crystal & method & remark & ΔH_rxn(298 K) [eV] \\
\hline
reaction RhH(CO)4(g) → Rh(s) + 4 CO(g) + 1/2 H2(g) & ωB97M-V with measured sublimation enthalpies & this method missed its lab check & 0.61 \\